Q: What does HSE06 on r²SCAN geometries give for an O atom (bonded to 1 In and 2 Ga at 1.86 to 2.15 Å) in amorphous InGaZnO4 of low density (4.75 g/cm³) (defect-free, quenched sample 1) (remark: such values missed their lab check; a learned potential made the glass)?
A: The NQCC C_Q for ¹⁷O is 4.67 MHz.